DFT results

[r2SCAN meta-GGA] rhombohedral Ba1 C2 Mg1 N4 in #166: C11 = 57.93 GPa, C12 = 50.51 GPa, C13 = 57.67 GPa, C33 = 243.7 GPa, C44 = 4.89 GPa
[DFT-LDA] trigonal Hg1 Mg2 S3 in #156: volume per atom = 23 Å3/atom
[r2SCAN meta-GGA] Cr3NbHf2N6 in P3m1, at 5 GPa: magnetic moment = 0.6 Bohr magnetons per atom
[DFT (PBEsol)] CuZrF6 in I4/m: highest spin magnetic moment among all atomic sites = 0.775 Bohr magnetons